B20 CoSi, uniaxially strained by -1.5% along [110] / PET-MAD-S 1.6 (machine-learned potential) / volume 10.4 Å³/atom